Computed values

tetragonal cesium copper fluoride (CsCuF₃) (No. 140) by r²SCAN+U → shear modulus μ 20 GPa, elastic modulus 51 GPa
TlSn2AsTe2 (P-3m1), spin-orbit: if heavy by Eliashberg theory (on r²SCAN's linear response, with PBEsol's spin-orbit correction) → coherence length ξ of the defect-free superconductor from r2SCAN, with any correction for spin-orbit interaction 80 nm, r2SCAN Fermi-surface spread of the superconducting gap Δk, including any spin-orbit correction 18 %, r2SCAN λ⟨ω²⟩ with spin-orbit correction where applied 91 meV²